With r2SCAN+rVV10, we obtain for triclinic (NH$_4$)$_3$RbSn$_4$Cl$_{12}$ in P1 a V/N of 20 Å3/atom.